Crystal & Space group & Case & Theory & Result \\
\hline
Na3NbI2F6 & P-3 & - & r2SCAN+rVV10 & volume 21 Å³/atom \\
MgGaIO6 & P312 & - & HSE06 & calculated band gap 2.8 eV \\
AlSbO4 & R32 & - & r2SCAN+rVV10 & net magnetic moment 0.0 μB/atom \\
type-B CoSi2 on silicon doped at 3 × 10²⁰ cm⁻³ with boron occupying 1/3 of the sites in plane 1 & - & - & PBE & work of separation 2.65 J/m²; Fermi level's depth in the slab's own bands 0.0018 eV; log10 of the p-type contact resistivity -9.16 Ω cm² \\
Pt on 2-plane AlP on GaP(110) & - & - & r2SCAN & electron barrier 1.48 eV \\
ErLuCl6 & R-3 & (01-12) surface & r2SCAN+rVV10 & adsorption energy of CO by the try's functional -0.76 eV \\